compound	symmetry	system	theory	remark	result
orthorhombic Pb4SSe2Te	Cmmm, no. 65	Pb_Te^{×} center, 32 atoms per supercell	HISS	-	computed energy gap between occupied and unoccupied states 0.000 eV; net μ_spin per cell 2 μB; maximum local spin moment 0.601 μB
Zr3Ir2NiZnAl2	Cm	Hf substituting for Zr (site 1 of 2), 1 in 9	r2SCAN+SOC	doubtful: it includes the strain energy of another functional's geometry	substitution energy 0.01 eV
orthorhombic Cs2Pt3S4 (cesium platinum sulfide)	Fmmm, no. 69	Cl_S center, 1/16 substitution	GGA-PBEsol	-	computed max. energy gap near E_F 0.647 eV; computed energy gap between occupied and unoccupied states 0.136 eV
tetragonal Rh5Cu intermetallic	P4/mmm, no. 123	(101) facet, d_slab = 10.4 Å	MS-PBEl	doubtful: it includes the strain energy of another functional's geometry	specific surface energy 2.43 J m-2
monoclinic BePbZn6S8 (beryllium lead zinc sulfide)	Cm, no. 8	Be_Zn^{×} center (site 1 of 6), 32 atoms per supercell	r²SCAN	-	computed max. energy gap near E_F 1.153 eV; computed energy gap between occupied and unoccupied states 1.153 eV
orthorhombic Y4Cd4AlGa3 intermetallic	Imm2, no. 44	-	PET-OMat-S (machine-learned potential)	doubtful: the cell and its end members may not have kept one structure	excess enthalpy over a mechanical mixture of P63/mmc YCdAl and P63/mmc YCdGa -1.127 meV/atom
orthorhombic Co2PtCu2 intermetallic	Immm, no. 71	(110) facet, d_slab = 8.4 Å	GGA-PBEsol	-	work function φ 5.18 eV
monoclinic Mg2Nb2O7 (magnesium niobium oxide)	C2/m, no. 12	(010) facet, d_slab = 13.1 Å	SevenNet-0 (machine-learned potential)	-	specific surface energy 0.66 J m-2